First-principles data

Crystal; Space group; System; Theory; Remark; Result
aktashite (Cu6Hg3As4S12); -; neutral Hg-on-As antisite (site 2 of 2), supercell size: 25 atoms, reference: pure elements; PET-MAD-S 1.6 (machine-learned potential); -; formation energy E_f 0.62 eV
rhombohedral Sb2Se2Te; No. 160; -; HSE06@PBE; doubtful: the step to a band edge, which was taken from another method's bands, may not hold here; calculated minimum vertical band gap 0.211 eV
PbCdSSe; R3m; -; HSE06@PBE; -; "calculated widest band gap in the vicinity of the Fermi level 1.250 eV; calculated energy of the lowest unoccupied state relative to the highest occupied state 1.250 eV"
trigonal LiAg2(0001) surface; No. 164; film 13.7 angstroms in thickness; PET-OMAD-S (machine-learned potential); -; surface energy γ 0.73 J m⁻²
W2SSe3; P-6m2; neutral Se-on-S antisite, 36-atom cell, from the pure elements; PET-OMAD-S (machine-learned potential); doubtful: it includes the strain energy of another functional's geometry; formation energy E_f 0.38 eV
monoclinic SrTiGeO5; No. 14; Ga-on-Ge substitution, 1/4 substitution; DFT-PBEsol; doubtful; calculated widest band gap in the vicinity of the Fermi level 2.812 eV
orthorhombic Ta2Nb2C3N; No. 35; -; DFT-PBE; -; "density 10.85 g/cc; average nearest-neighbor distance 2.252 Å; length of lattice vector a 5.750 Å; lattice constant b 6.053 Å; lattice parameter c 5.257 Å; avg. distance from N to its 6 NNs 2.272 Å"
InGaSe2; P63mc; -; PBE+D3; doubtful: it includes the strain energy of another functional's geometry; formation energy per atom -0.54 eV per atom
CuPt-ordered GaP0.5As0.5; -; -; DFT-PBEsol; -; average volume per atom 22.0 Å³/atom
columbite-type SnO2(001) surface; -; film 5.2 angstroms in thickness; MACE-MPA-0 (machine-learned potential); -; surface energy γ 1.25 J m⁻²
trigonal InGaNAs; No. 156; -; RPBE+D3; doubtful: it includes the strain energy of another functional's geometry; formation energy per atom -0.03 eV per atom
α-LiAlO2(11-20) surface; No. 166; film 5.7 angstroms in thickness; revPBE; -; VBM depth below vacuum 5.86 eV
Sn2Si2Ge3C; Cm; -; DFT-PBE; -; formation energy per atom 0.40 eV per atom
trigonal ordered HfS0.5SeTe0.5; No. 156; Br-on-Te substitution, x_Br = 11.1%; PBE+D3(BJ); doubtful; electronic density of states near the Fermi level (within about 0.4 eV) 0.193 states/eV per atom
tetragonal Zn2SiO4; No. 122; Sb-on-Zn substitution, 1/8 substitution; PBE+D3; doubtful: the moment doesn't fit the electron count, so bands are partly filled on this k-mesh; "net spin magnetisation per cell 0.887 μB; highest spin moment of any atom 0.437 μB"
orthorhombic ordered Ge0.5Si0.5O2(010) surface; No. 65; film 9.2 angstroms in thickness; DFT-PBEsol; -; VBM depth below vacuum 7.56 eV